First-principles data

Cleavage along the (101) plane of titanium aluminide [P4/mmm, No. 123] (L10 structure, cut between atomic planes 1.42 Å apart, with Ti and Al outermost on both sides) was studied in DFT (r2SCAN) (remark: r2SCAN probably overstates the clean faces' magnetism), where its largest atomic magnetic moment (at a rigid opening of 1.9 Å) equals 0.85 μB, its largest atomic magnetic moment (at a rigid opening of 2.6 Å) equals 0.98 μB, its largest atomic magnetic moment (at a rigid opening of 3.6 Å) equals 1.06 μB and its largest atomic magnetic moment (rigidly separated, far apart) equals 1.10 μB.